Computed values

SiCl3N(C(CH3)(NCH3))(CH3) adsorbed on Si-terminated IrSi(011) (axes b < a < c) by rev-vdW-DF2 (remark: a lower, chelated state may have been missed) => zero-point energy change on adsorption 0.05 eV, net Bader charge on the adsorbate -0.09 e, work function change on adsorption (one adsorbate per 1.57 nm²) -1.09 eV, highest harmonic wavenumber of the adsorbate 3077 cm-1
low quartz (silicon dioxide), complex formed by a H interstitial and B at the Si position (H$_{\mathrm{i}}$–B$_{\mathrm{Si}}$), spin state with total moment 1 μB for defect charge +1 and 0 μB for defect charge 0 by DD-r2SCAN => mass-weighted displacement ΔQ between the charge states (+1/0) 4.90 amu^½ Å, largest displacement of an atom between the charge states (+1/0) 0.69 Å